Crystal  Space group  Functional  Static ε_r
monoclinic RbNb2PSe10  Pc, no. 7  HSEsol  9.5
SrHfTeO6  P312  r2SCAN  10.4
orthorhombic vanadium(II) oxide  Pmmn, no. 59  r2SCAN, with HSE06's ε∞  10.9
rhombohedral bismuth scandium oxide  R3c, no. 161  r2SCAN  35.1